Computed values

With r²SCAN+D3(BJ), we obtain for orthorhombic SiSe2 (space group Ibam) (biaxial ε∥ = +3%, (100) plane) an out-of-plane strain normal to (100) of -1.991 %. Calculations on MnFeNi6 (space group P4/mmm) (+1% biaxial strain in the (100) plane) with DFT (PBE) (remark: doubtful) yield an out-of-plane strain normal to (100) of -1.126 %.